First-principles data

* HfO2/SiO2 on s-Si0.5Ge0.5(001) (pseudomorphic to Si), Si atom (bonded to 1 F at 1.61 Å, 2 Si at 2.37 to 2.44 Å and 1 Ge at 2.41 Å; bonded to the added F; 0.5 Å into the Si0.5Ge0.5 from the Si0.5Ge0.5/SiO2 interface at the channel's upper face) at a Si dangling bond (backed by two Si and one Ge) with added F (charge 0; 0.2 Å into the amorphous SiO2 from the Si0.5Ge0.5/SiO2 interface at the channel's upper face) in a stack: hybrid DFT (HSE06) (remark: one small model of the interface; the alloy is an ordered stand-in) IAO-derived net atomic charge q(Si) in the ground state 0.64 e
* wurtzite AlN (space group P63mc), Ge on Al's site next to Si on Al's site, charge +1, spin 1/2, about Cs symmetry, nucleus: Si with 4 N at 1.72 to 1.80 Å, part of the defect, 3.22 Å from the atom with the most spin: r2SCAN on HSE06 geometries (remark: this charge is never the stable one; the isotropic part lacks core polarization) A_iso(²⁹Si) -2.21 MHz, axial spin-dipolar term b of the ²⁹Si A-tensor (A∥ = a_iso + 2b) -3.36 MHz